Calculated properties

* CdHgS2 in I-42d, Zn substituting for Cd, 1 in 8: r²SCAN unit-cell parameter a 5.868 angstrom, unit-cell edge length c 11.75 angstrom, mean distance between the dopant and its 4 nearest neighbours 2.360 angstrom, ΔV/V (per-atom volumes) -1.657 %